With rVV10, we obtain for C$_7$H$_6$FN$_3$O$_4$S$_2$ in P1 (-1.2% biaxial strain parallel to (001)) (remark: doubtful: the cell isn't fully relaxed) an electron effective mass of 5.26 m_e.
With MACE-MPA-0 (machine-learned potential), we obtain for Ag$_3$MnTi$_4$ in P4/mmm a formation energy of -0.03 eV/atom.